Computed values

formula	space group	system	theory	remark	result
wurtzite BeO	P63mc	vacancy of Be, net spin 2 μB at charge 0 and 1 μB at charge -1	DD-r2SCAN	such barriers missed their lab check, and real ones can be far lower	hole capture barrier from Marcus theory (initial charge state -1) 0.41 eV
Zn₄SeS₃	P4̄3m, No. 215	Mg in an interstitial position (Mgᵢ), an ordered alloy	r2SCAN with HSE06 band edges	a lower state may be missing; a further charge may be stable	q_max (stable charge states) 2 e
the reaction SiH3CH3* → CH3* + SiH3* on Mo/Si-terminated tetragonal MoSi2(110)	-	-	harmonic transition-state theory on RPBE//rev-vdW-DF2	-	log10 of the forward rate constant in s⁻¹ at 200 °C -1.1; log10 of the forward rate constant in s⁻¹ at 300 °C 1.2; log10 of the forward rate constant in s⁻¹ at 400 °C 2.7; log10 of the reverse rate coefficient in s⁻¹ per surface site at 300 °C, for unit coverages of the reacting species 7.4; log₁₀ of the surface reaction probability per collision from the gas phase at 300 °C -10.1
isolated Au adatom on Pt(111) under 1.5% biaxial tensile strain	-	-	RPBE	not checked against measurements	adatom migration barrier for hopping in the most favourable direction 0.195 eV